DFT results

compound	symmetry	method	volume [Å³ per atom]
WNi6Al	P4/mmm, No. 123	DFT-r2SCAN	11